First-principles data

P-4m2 phase of GaAlAs$_2$ with zinc substituted for 6.25% of its aluminum atoms (6.8×10²⁰ dopants per cm³), ordered alloy, neutral dopants in a periodic supercell, undoped r2SCAN lattice parameters, without SOC
functional: HSE06 on r²SCAN geometries
remark: this method missed its lab check
increase in the optical gap ΔE$_g$,opt (undoped host, rigid bands, equal hole density): 0.254 eV
rigid-band optical mass of the undoped host at the same hole density: 0.470 m₀
unscreened plasma energy of the undoped host in the rigid-band approximation at the same hole concentration: 1.42 eV

Ge (Fd-3m) with Be on 1.56% of the Ge sites (6.8×10²⁰ cm⁻³), periodic array of neutral dopants, at the undoped r2SCAN lattice, no spin-orbit coupling, conduction band edge taken at L
functional: r2SCAN meta-GGA
remark: the same calculation in HSE06 missed its lab check
increase in the optical gap ΔE$_g$,opt (undoped host, rigid bands, equal hole density): 0.923 eV
rigid-band optical mass of the undoped host at the same hole density: 0.316 m₀
unscreened plasma energy of the undoped host in the rigid-band approximation at the same hole concentration: 2.44 eV